Computed values

Within LAK ΔSCF on r2SCAN geometries, a metal with a share of the trapped electrons at an O vacancy holding one H (charge -1; with two electrons trapped on metals) in a-InGaZnO4 (low density, 4.75 g/cc) (remark: not checked against measurements; a learned potential made the glass; without the cell's charged background, about 0.2 eV higher per unit of positive charge; some sites may ionize in a larger cell; some sites aren't minima in HSE06; some sites include a lasting rearrangement of the glass; most sites are probably less stable than at charge +1) is found to have an In 3d BE shift vs. the defect-free film's In mean (average of 26 In sites) of -0.56 eV, a min. ΔBE(In 3d) (26 In sites, vs. mean In BE of the defect-free film) of -1.24 eV, an Eb(In 3d, highest of 26 In sites) − Eb(In 3d, defect-free film mean) of 0.21 eV, an average In 3d binding energy shift of the 5 In atoms coordinated by 2 O, with respect to the In average in the defect-free film of -0.21 eV, an average In 3d binding energy shift of the 9 In atoms coordinated by 3 O, with respect to the In average in the defect-free film of -0.60 eV and an average In 3d binding energy shift of the 11 In atoms coordinated by 4 O, with respect to the In average in the defect-free film of -0.71 eV.